DFT results

Task: estimate the RPBE result for Zr at the Cu(111)/TaN(0001) coincidence interface with Ta-terminated WC-type TaN (one solute atom per 0.66 nm², matched at 4:3 surface cells, rotated by 30°, TaN strained by -0.6% and -0.6%) (remark: not checked against measurements; an idealized interface, with no sites tried inside the TaN).
Answer: segregation energy from a substitutional site in bulk Cu (negative if bound) (most stable site) -0.38 eV

Task: estimate the DFT-r2SCAN result for Bi at the Σ3 (112)[1-10] symmetric tilt grain boundary in fcc Cu (substituting for Cu on the boundary plane, one solute atom per 0.63 nm²) (remark: this method missed its lab check).
Answer: segregation energy from a substitutional site in bulk Cu (negative if bound) -0.55 eV

Q: What does RPBE give for F at the coincidence interface of Cu(111) with Ru(0001) (one solute atom per 0.72 nm², matched at 13:12 surface cells, rotated by 16.1°, Ru strained by -2.7% and -2.7%) (remark: not checked against measurements; an idealized interface, with no sites tried inside the Ru)?
A: The segregation energy from a substitutional site in bulk Cu (negative if bound) (most stable site) is -0.41 eV.

Task: estimate the DFT-r2SCAN result for Bi at the Cu/TiN coincidence phase boundary with (111) planes facing each other and N-terminated TiN (substituting on the most compressed Cu site, one solute atom per 0.66 nm², matched at 4:3 surface cells, rotated by 30°, TiN strained by -2.4% and -2.4%) (remark: not checked against measurements; an idealized interface, with no sites tried inside the TiN).
Answer: segregation energy from a substitutional site in bulk Cu (negative if bound) 0.67 eV

Q: What does DFT-r2SCAN give for Co at the coincidence heterointerface of Cu(111) on Si-terminated 3C-SiC(111) (one solute atom per 0.72 nm², matched at 13:9 surface cells, rotated by 13.9°, SiC strained by -1.4% and -1.4%) (remark: not checked against measurements; an idealized interface, with no sites tried inside the SiC)?
A: The segregation energy from a substitutional site in bulk Cu (negative if bound) (most stable site) is -0.26 eV.

Q: What does DFT-r2SCAN give for palladium at the coincidence-lattice interface of copper (111) with the (0001) face of β-phase Si3N4 (substituting on the most compressed Cu site, one solute atom per 0.50 nm², matched at 9:1 surface cells, rotated by 0°, Si3N4 strained by -0.3% and -0.3%) (remark: not checked against measurements; an idealized interface, with no sites tried inside the Si3N4)?
A: The segregation energy from a substitutional site in bulk Cu (negative if bound) is -0.03 eV.

Q: What does DFT-r2SCAN give for Sn-segregated Cu(111)/wz-AlN(000-1) coincidence interface, N-terminated (substituting on the most compressed Cu site, one solute atom per 0.72 nm², matched at 13:9 surface cells, rotated by 13.9°, AlN strained by -2.2% and -2.2%) (remark: not checked against measurements; an idealized interface, with no sites tried inside the AlN)?
A: The segregation energy from a substitutional site in bulk Cu (negative if bound) is -0.84 eV.

Task: estimate the DFT-r2SCAN result for Ru segregant at the Al-terminated Cu(111)/α-Al2O3(0001) coincidence interface (substituting for Cu 3.6 Å from the interface plane, one solute atom per 0.72 nm², matched at 13:4 surface cells, rotated by 13.9°, Al2O3 strained by -4.2% and -4.2%) (remark: not checked against measurements; an idealized interface, with no sites tried inside the Al2O3; the cell's two interfaces act on each other across the thin layer).
Answer: segregation energy from a substitutional site in bulk Cu (negative if bound) -0.05 eV